Task: estimate the PBEsol result for Pt4GeSi3 [R3m, No. 160].
Answer: ΔHf -0.5 eV/atom